Computed values

clean Ru(0001) surface, reaction Ru(EtCp)2 → C14H17Ru* + H* (by C-H scission; Ru(EtCp)2 = bis(ethylcyclopentadienyl)ruthenium) at a full inhibitor layer of hexafluoroacetylacetone (enol) (bound by Hhfac → C5HO2F6* + ½ H2; 2.5 per nm²), less one molecule per cell,, 1.57 nm² supercell
functional: r2SCAN+rVV10
reacting C···H separation at the transition state: 1.62 Å
reacting H···Ru separation at the transition state: 1.65 Å
reacting C···Ru separation at the transition state: 2.38 Å